Simulation summary

| Formula | Symmetry | Method | Reflectance trough wavelength [nm] | Reflectance R(λ$_{dip}$) [%] |
|---|---|---|---|---|
| rhombohedral HfTiCSe | R3m, no. 160 | r²SCAN | 480 | 33 |
| monoclinic Zr$_4$RhPd$_3$ | Pm, no. 6 | r²SCAN | 450 | 43 |
| monoclinic Sc$_2$Pt$_2$Ga | C2/c, no. 15 | r²SCAN | 400 | 41 |
| Sc4Ru2PtSn | R-3m | r²SCAN | 570 | 38 |
| Ru4Al3Ge | Pmmm | r²SCAN | 610 | 22 |
| CrFe4Co | P4/mmm | r²SCAN | 520 | 53 |
| tetragonal NiCrN$_2$ | I$\bar{4}$2d, no. 122 | r²SCAN | 620 | 45 |
| tetragonal Np$_2$Se$_5$ | P4$_2$/nmc, no. 137 | r²SCAN | 520 | 24 |
| TaCoRuIr | Pmmm | r²SCAN | 690 | 56 |
| tetragonal YHfTiIr$_2$ | I$\bar{4}$m2, no. 119 | r²SCAN | 470 | 40 |
| tetragonal SrMnCuAs$_2$ | I$\bar{4}$m2, no. 119 | r²SCAN | 720 | 27 |
| rhombohedral Mg$_4$Zn$_3$ | R$\bar{3}$, no. 148 | r²SCAN | 610 | 79 |
| orthorhombic TbAgAs$_2$ | Pnma, no. 62 | r²SCAN | 390 | 42 |
| hexagonal SrPdCu | P$\bar{6}$m2, no. 187 | r²SCAN | 740 | 42 |
| monoclinic Ag$_5$SnSe$_6$ | C2/m, no. 12 | r²SCAN | 470 | 23 |
| tetragonal Ca$_2$Pd$_4$Sn$_3$Bi | P$\bar{4}$m2, no. 115 | r²SCAN | 420 | 30 |
| monoclinic Sc$_3$O$_2$Se$_2$ | C2/m, no. 12 | r²SCAN | 610 | 11 |
| orthorhombic ErRhGa | Pnma, no. 62 | r²SCAN | 450 | 50 |
| monoclinic SrLaY$_2$Se$_4$ | P2/m, no. 10 | r2SCAN+rVV10 | 450 | 5 |
| tetragonal Fe$_2$Co$_3$ | I4/mmm, no. 139 | r²SCAN | 520 | 48 |
| orthorhombic Co$_5$Ni | Cmmm, no. 65 | r²SCAN | 450 | 57 |
| tetragonal Ti$_4$CrPd$_3$ | P4/mmm, no. 123 | r²SCAN | 480 | 47 |
| cubic ZrRuRhAl | F$\bar{4}$3m, no. 216 | r²SCAN | 520 | 38 |
| orthorhombic Sr$_2$RhPdIn$_4$ | Amm2, no. 38 | r²SCAN | 550 | 47 |